According to rev-vdW-DF2, an adlayer of Cp on Al-terminated Al₃Ta(110) (slab area 1.4 × 10⁻¹⁴ cm² per cell) has a work function for an areal density of 2.9 adsorbates per nm² of 4.30 eV, an average Bader charge per adsorbate at a coverage of 2.9 nm⁻² of -0.75 e, a work function for an areal density of 3.6 adsorbates per nm² of 4.23 eV, an average Bader charge per adsorbate at a coverage of 3.6 nm⁻² of -0.75 e, a work function for an areal density of 4.3 adsorbates per nm² of 4.17 eV and an average Bader charge per adsorbate at a coverage of 4.3 nm⁻² of -0.80 e. According to rev-vdW-DF2, an adlayer of dmap on Al-terminated θ-CuAl2(001) (1.83 nm² cell, dmap: 1-dimethylamino-2-propoxide) (remark: the surface itself rearranges; may be far too high, as forms that rebuild the surface were set aside) has a work function for an areal density of 4.4 adsorbates per nm² of 2.68 eV. According to r2SCAN+rVV10, single nickel atom on free-standing graphene with a C monovacancy under a 4% biaxial tensile strain (adatom binding site, substrate supercell of 71 atoms) has an adatom-side work function of 4.38 eV. According to RPBE on rescaled r2SCAN geometries, a free-standing 0.95 nm diameter [100] nanowire of PtAl (P213) (24 atoms per repeat, as Al12Pt12) (remark: this method missed its lab check on elements' work functions) has a WF of 4.55 eV. At the rev-vdW-DF2 level, a layer of N adatoms on RuSi(110) (CsCl structure, mixed Ru+Si termination) (slab area 0.97 × 10⁻¹⁴ cm² per cell) (remark: the surface itself rearranges; lies above a mixture of thinner and denser layers in rev-vdW-DF2) shows a work function for an areal density of 10.3 adsorbates per nm² of 6.07 eV, an average Bader charge per adsorbate at a coverage of 10.3 nm⁻² of -1.75 e, a work function for an areal density of 13.4 adsorbates per nm² of 6.00 eV and an average Bader charge per adsorbate at a coverage of 13.4 nm⁻² of -1.69 e. At the r2SCAN+rVV10 level, an Al adatom on suspended graphene with a double vacancy in which 4 of the edge carbons are substituted by O (adatom binding site, substrate supercell of 70 atoms) shows an adatom-side work function of 3.75 eV. According to r²SCAN, a free-standing 0.65 nm diameter [100] nanowire of Ir (Fm-3m) (9 atoms per repeat) (remark: this method missed its lab check on elements' work functions; magnetic here, unlike the bulk, perhaps spuriously) has a WF of 4.74 eV. According to rev-vdW-DF2, an adlayer of NH on Al-terminated γ-TiAl(110) (slab area 1.37 × 10⁻¹⁴ cm² per cell) has a work function for an areal density of 8.8 adsorbates per nm² of 2.85 eV.